{"formula": "an adlayer of SiH on Co/Si-terminated CoSi(100)", "case": "1.17 nm² cell", "xc": "optB88-vdW//rev-vdW-DF2", "remark": "not checked against measurements", "ΔE_f per adsorbate at 0.9 nm^-2 vs. SiH4(g) and H2(g), mean [eV]": -0.30, "ΔE_f per adsorbate at 2.6 nm^-2 vs. SiH4(g) and H2(g), mean [eV]": -0.58, "ΔE_f per adsorbate at 5.1 nm^-2 vs. SiH4(g) and H2(g), mean [eV]": -0.58, "ΔE_f per adsorbate at 7.7 nm^-2 vs. SiH4(g) and H2(g), mean [eV]": -0.56, "ΔE_f per adsorbate at 10.2 nm^-2 vs. SiH4(g) and H2(g), mean [eV]": -0.50, "ΔE_f per adsorbate at 12.8 nm^-2 vs. SiH4(g) and H2(g), mean [eV]": -0.35}
{"formula": "a-InGaZnO4 at a low density of 5.24 g/cm³", "case": "O atom (bonded to 2 In, 1 Ga and 1 Zn at 1.82 to 2.53 Å), pristine, quenched model 8", "xc": "HSE06 on r2SCAN geometries", "remark": "such values missed their lab check; a learned potential made the glass", "¹⁷O quadrupole coupling constant (C_Q) [MHz]": -2.07}
{"formula": "amorphous In-Ga-Zn-O (In:Ga:Zn = 1:1:2)", "case": "O atom (bonded to 1 In, 1 Ga and 2 Zn; 3.36 Å from the defect) at an O vacancy (charge +2; the missing O was bonded to 1 Ga and 2 Zn; nearest metals Zn at 2.4 Å, Zn at 2.5 Å, Ga at 3.0 Å, Zn at 3.6 Å and Zn at 3.6 Å)", "xc": "HSE06 on r2SCAN geometries", "remark": "such values missed their lab check; a learned potential made the glass", "¹⁷O quadrupole coupling constant (C_Q) [MHz]": -3.44}
{"formula": "titanium trialuminide (TiAl3)", "sg": "I4/mmm, tetragonal", "case": "silicon on the titanium site, rich limits from the elemental reference phases or the onset of spontaneous vacancy formation, neglecting secondary compound phases", "xc": "DFT (r2SCAN)", "remark": "not checked against measurements", "defect formation energy of dissolved Si, Ti-rich chemical potentials, bulk Si reference [eV]": 3.24, "defect formation energy of dissolved Si, Al-rich chemical potentials, bulk Si reference [eV]": 1.50}
{"formula": "monoclinic (P21/c) ZrO2 with Gd on 12.5% and Si on 6.25% of cation sites and compensating vacancies on 3.12% of O sites", "case": "cell and ions relaxed to zero stress, single Zr26Gd4Si2O62 SQS cell", "xc": "r2SCAN+rVV10", "monoclinic β angle [°]": 99.0, "crystal volume per cation-sublattice site [Å³]": 35.72}
{"formula": "α-AlF3(01-12) at the pentacoordinated surface site", "case": "reaction Al(TMEDA)* + 3 F* → Al vacancy + AlF3(TMEDA)(g) (TMEDA = tetramethylethylenediamine) at a top Al atom (originally bonded to 5 F), 1.92 nm² slab cell", "xc": "rev-vdW-DF2//r2SCAN+rVV10", "remark": "not checked against measurements", "etch product desorption energy [eV]": 5.12}
{"formula": "beta-silicon nitride", "case": "zirconium on the silicon site, charge -1, spin 1/2, about Cs symmetry, nucleus: Si with 4 N at 1.66 to 1.77 Å, 2.94 Å from the atom with the most spin", "xc": "hybrid DFT (HSE06)", "remark": "the isotropic part lacks core polarization", "²⁹Si A-tensor principal component of least magnitude [MHz]": -23.2, "middle principal silicon-29 HFC value by magnitude [MHz]": -23.7, "²⁹Si A-tensor eigenvalue of greatest magnitude [MHz]": -25.8}
{"formula": "Hf/N-terminated HfN(100) with adsorbed cyclo-CH2CH2CH2CH2CH", "xc": "rev-vdW-DF2", "remark": "the program warned about an electronic state", "shortest C–Hf bond length between adsorbate and surface [Å]": 2.33, "largest C-C bond length inside the adsorbate [Å]": 1.55}
{"formula": "perovskite LaScO3", "case": "(001) film at +2% biaxial strain, space group P21/m, pseudocubic axes a ≤ b", "xc": "PBEsol on r2SCAN+rVV10 geometries", "remark": "not checked against measurements", "average Born effective charge of O along the a axis [e]": -2.64, "mean Born charge of oxygen in the b direction [e]": -2.77, "mean cc component of the Born effective charge tensor of O [e]": -2.81}
{"formula": "Co + Ir system (two neutral atoms in free space)", "case": "lowest electronic state found, positive when Ir carries the partial positive charge", "xc": "scalar-relativistic r2SCAN", "dipole moment at a separation of 0.35 Å [D]": -2.85, "dipole moment at a separation of 0.4 Å [D]": 0.23, "dipole moment at a separation of 0.45 Å [D]": 1.41, "dipole moment at a separation of 0.5 Å [D]": 3.19, "dipole moment at a separation of 0.6 Å [D]": 0.60, "dipole moment at a separation of 0.7 Å [D]": 0.05}
{"formula": "wurtzite BeO", "sg": "P63mc", "case": "vacancy of Be next to a vacancy of O, in its lowest form at each charge", "xc": "DFT (r2SCAN)", "remark": "not checked against measurements", "algebraically smallest eigenvalue of P_ij, the elastic dipole tensor, in the -2 charge state with E_F at the valence-band edge (positive if the crystal expands) [eV]": -4.5, "intermediate principal component of the defect elastic dipole in charge state -2, Fermi energy at the valence-band maximum, positive for a defect that expands the host [eV]": 6.9, "most positive principal value of the elastic dipole tensor for charge state -2, Fermi level pinned at the VBM (positive for an expansive defect) [eV]": 6.9}
{"formula": "atomic S on the Si-terminated tetragonal MoSi2(112) surface", "case": "most favorable site, 1.2 S atoms nm⁻²", "xc": "rev-vdW-DF2", "lowest of the three vibrational frequencies of S (host atoms fixed) [cm^-1]": 195, "middle of the three vibrational frequencies of S (host atoms fixed) [cm^-1]": 266, "wavenumber ν̃ of the highest of three localised sulfur vibrations in a static lattice [cm^-1]": 323}